Formula; Symmetry; System; Functional; Remark; Result
Fe₃GaSi₂ (iron gallium silicide); P4/mmm, tetragonal; -; DFT (r2SCAN); -; mean formation energy of a set of vacancies 0.80 eV
Ge₈Se₇S; P1̄, triclinic; orbitals: Ge S Se; r2SCAN+rVV10; -; "relative Ge-s weight at the valence band edge of the isolated layer 21 %; Ge p contribution to the monolayer valence band maximum 13 %; relative S-s weight at the valence band edge of the isolated layer 0.00 %; S p contribution to the monolayer valence band maximum 6 %; relative Se-s weight at the valence band edge of the isolated layer 0.00 %; Se p contribution to the monolayer valence band maximum 58 %"
γ-titanium aluminide; P4/mmm, tetragonal; -; r2SCAN+rVV10; the magnetic order is undecided; "maximum local magnetic moment 0.31 Bohr magnetons; magnetization 0.00 T; modulus of the electron spin polarization P(E_F) 0.00 %; energy change from FM to the most stable non-FM ordering -1 meV per magnetic atom"
Ba2Ga6O11; Pnnm; -; hybrid DFT (HSE06); -; "theoretical minimum vertical gap between the valence and conduction bands 4.63 eV; theoretical electronic band gap E_g with SOC included 4.56 eV; D_calc 5.58 g/cm^3; E_hull (compound itself excluded from the hull) 1 meV atom⁻¹"
Ti₂VO₅ (titanium vanadium oxide); Cmcm, orthorhombic; -; DFT (r2SCAN); -; volume per atom 11.4 Å^3/atom
platinum(II) sulfide (PtS); R3̄m, rhombohedral; -; r2SCAN+rVV10; -; bulk modulus B_0 75 GPa
SnRe₂O₈ (tin rhenium oxide); P3̄m1, trigonal; -; DFT (r2SCAN); -; volume per atom 16.9 Å^3/atom
rhombohedral Bi; R-3m; -; HSE06 with spin-orbit coupling; -; spin–orbit lowering of the HSE06 gap E_g 0.00 eV
LiCa₄Ag₃ intermetallic; Pmm2, orthorhombic; -; DFT-PBEsol; -; formation energy -0.23 eV per atom
Hg₂Ir₂O₇ (mercury iridium oxide); Fd3̄m, cubic; -; r2SCAN+rVV10; -; volume per atom 12.0 Å^3/atom
Ga₂SiSe; I4̄2d, tetragonal; Cᵢ defect; the study of a defect in HSE06 (with r2SCAN's lattice and size correction); -; "depth of the defect donor level from the conduction band edge (HSE06 hybrid functional) 0.83 eV; defect acceptor charge transition level (CTL) relative to E_V from the HSE06 hybrid functional 1.08 eV; deepest defect level from the nearest band edge (HSE06) 0.83 eV"
Ag₈ZnAl₇O₁₆ (silver zinc aluminum oxide); P3̄m1, trigonal; -; r2SCANh; -; magnetization M 0.03 μB/atom